First-principles data

RbScGeBr3Cl3 (P1)
functional: DFT-PBEsol
frequency of the lowest Γ-point optical mode (negative values denote imaginary frequencies): 24.03 cm^-1
ε_∞ (isotropic average): 3.549
polarization-averaged long-wavelength refractive index: 1.884

Ba2RhVO6 (Fm-3m)
functional: AM05
calculated E_g^dir: 0.202 eV

Au3Ag2 (C2/m)
functional: DFT-r2SCAN
frequency of the lowest Γ-point optical mode (negative values denote imaginary frequencies): 59.25 cm^-1

monoclinic Sr2Bi2O2Se3 (C2/m)
functional: DFT-PBEsol
ΔH_f: -1.55 eV/atom